Calculated properties

compound	space group	system	lab value	method	result
scheelite-type rubidium perrhenate(001) surface	-	-	-	r2SCAN+rVV10	ionization potential 7.80 eV
La₂RuVO₆	No. 14	-	-	r²SCAN	K0 193 GPa
Ta2S	P2/c	(100) surface	-	r²SCAN	E_surf 0.71 J/m^2
bismuth antimonide (BiSb)	No. 160	-	-	r2SCAN+D4	mean atomic volume 33.4 A^3/atom
WP12O24	C2/m	-	-	r²SCAN	mass density 3.32 g/cm³; E_hull (compound itself excluded from the hull) 68 meV per atom; atomisation energy per atom 5.05 eV per atom
NaLiMgSn₂Se₄(11-20) surface	No. 160	-	-	r2SCAN+rVV10	E_surf 0.50 J/m^2
Be₄ThN₄	No. 125	-	-	HSE	computed bandgap 3.96 eV
ZrZn₃Al₂	No. 123	-	-	DFT-LDA	G 65 GPa; elastic modulus 163 GPa
ScIn₂O₂	No. 166	-	-	r²SCAN	ΔEf -2.03 eV per atom
CsLuZn₂Te₄(01-12) surface	No. 164	-	-	r2SCAN+rVV10	IE (semilocal DFT) 4.36 eV; semilocal electron affinity χ = E_vac − EC 3.02 eV
kesterite-type CZGS	-	-	Cu2ZnGeS4 (phase not stated): electronic permittivity = 6.3 (Sellmeier extrapolation to infinite wavelength, spectroscopic ellipsometry)	r²SCAN	optical dielectric constant calculated with r2SCAN 7.93
TiFe₄₀Zn₇(001) surface	No. 111	-	-	RPBE	O adsorption energy (RPBE) -0.53 eV; C adsorption energy (RPBE) 1.18 eV; RPBE adsorption energy difference E_ads(C) − E_ads(O) 1.72 eV
BeGa2GeAs4	I-42m	-	-	HSE	computed minimum vertical gap between the valence and conduction bands 1.68 eV; computed band gap with SOC 1.24 eV
GaAl₂Se₃	No. 165	-	-	r2SCAN+D4	magnetic moment per atom 0.00 μ_B/atom
ScTiTaOs₄Al(112) surface	No. 123	-	-	GGA-PBEsol	E_surf 2.89 J/m^2
NaLi2In4Rh5F30	P-3	-	-	r²SCAN	ΔEf -2.36 eV per atom